## double perovskite Sr2SmBiO6
r2SCAN shifted to the HSE06 gap results
refractive index at long wavelengths: 1.99
electronic permittivity: 3.96
refractive index at 589 nm: 2.04
birefringence at long wavelengths: 0.015
birefringence at 589 nm: 0.016
Abbe number: 24

## BiBO3 (space group P21/c)
r2SCAN shifted to the HSE06 gap+SOC results
refractive index at long wavelengths: 2.07
electronic permittivity: 4.29
refractive index at 589 nm: 2.14
birefringence at long wavelengths: 0.084
birefringence at 589 nm: 0.090
Abbe number: 22